La<sub>4</sub>IrPtSe<sub>2</sub> (P2/m, monoclinic) | r2SCAN+rVV10 | elastic stiffness constant C<sub>11</sub> 116 GPa | elastic stiffness constant C<sub>12</sub> 44.9 GPa | elastic stiffness constant C<sub>13</sub> 55.3 GPa | elastic stiffness constant C<sub>22</sub> 114 GPa | elastic stiffness constant C<sub>23</sub> 55.6 GPa | elastic stiffness constant C<sub>33</sub> 123 GPa
Cu<sub>2</sub>TiSe<sub>3</sub> (C2/m, monoclinic) | DFT-r2SCAN | elastic stiffness constant C<sub>11</sub> 116 GPa | elastic stiffness constant C<sub>12</sub> 37.9 GPa | elastic stiffness constant C<sub>13</sub> 28.7 GPa | elastic stiffness constant C<sub>22</sub> 115 GPa | elastic stiffness constant C<sub>23</sub> 40.2 GPa | elastic stiffness constant C<sub>33</sub> 86.5 GPa
MgCo<sub>2</sub>SbO<sub>6</sub> (R3, rhombohedral) | r2SCAN+U | elastic stiffness constant C<sub>15</sub> -3.8 GPa
K<sub>3</sub>NpMo<sub>2</sub>O<sub>10</sub> (P-1, triclinic) | DFT-r2SCAN | elastic stiffness constant C<sub>45</sub> -2.8 GPa | elastic stiffness constant C<sub>46</sub> -3.5 GPa | elastic stiffness constant C<sub>56</sub> 3.3 GPa
Ca<sub>2</sub>RhTaO<sub>6</sub> (P2<sub>1</sub>/c, monoclinic) | DFT-r2SCAN | elastic stiffness constant C<sub>46</sub> -5.8 GPa
ScNbP (Pnma) | DFT-r2SCAN | elastic stiffness constant C<sub>44</sub> 113 GPa | elastic stiffness constant C<sub>55</sub> 77.7 GPa | elastic stiffness constant C<sub>66</sub> 113 GPa
C<sub>6</sub>H<sub>4</sub>F<sub>2</sub>O (P2<sub>1</sub>2<sub>1</sub>2<sub>1</sub>, orthorhombic) | r2SCAN+rVV10 | elastic stiffness constant C<sub>11</sub> 17.9 GPa | elastic stiffness constant C<sub>12</sub> 11.3 GPa | elastic stiffness constant C<sub>13</sub> 16.2 GPa | elastic stiffness constant C<sub>22</sub> 19.1 GPa | elastic stiffness constant C<sub>23</sub> 11.6 GPa | elastic stiffness constant C<sub>33</sub> 15.7 GPa
C<sub>9</sub>H<sub>11</sub>ClN<sub>4</sub> (P-1, triclinic) | r2SCAN+rVV10 | elastic stiffness constant C<sub>45</sub> -0.1 GPa | elastic stiffness constant C<sub>46</sub> -0.9 GPa | elastic stiffness constant C<sub>56</sub> -0.2 GPa
Y<sub>3</sub>O<sub>3</sub>S (R-3, rhombohedral) | DFT-r2SCAN | elastic stiffness constant C<sub>15</sub> -4.5 GPa
Li<sub>2</sub>Cu<sub>2</sub>TeO<sub>6</sub> (C2/m, monoclinic) | DFT-r2SCAN | elastic stiffness constant C<sub>11</sub> 147 GPa | elastic stiffness constant C<sub>12</sub> 62.3 GPa | elastic stiffness constant C<sub>13</sub> 19.9 GPa | elastic stiffness constant C<sub>22</sub> 305 GPa | elastic stiffness constant C<sub>23</sub> 27.4 GPa | elastic stiffness constant C<sub>33</sub> 111 GPa
Ca<sub>8</sub>Pt<sub>2</sub>Ga (C2/m, monoclinic) | DFT-r2SCAN (remark: elastically unstable) | elastic stiffness constant C<sub>46</sub> -3.0 GPa
SrCu<sub>3</sub> (R-3m, rhombohedral) | DFT-r2SCAN | elastic stiffness constant C<sub>11</sub> 141 GPa | elastic stiffness constant C<sub>12</sub> 57.4 GPa | elastic stiffness constant C<sub>13</sub> 20.1 GPa | elastic stiffness constant C<sub>33</sub> 100 GPa | elastic stiffness constant C<sub>44</sub> 14.4 GPa | elastic stiffness constant C<sub>14</sub> 6.8 GPa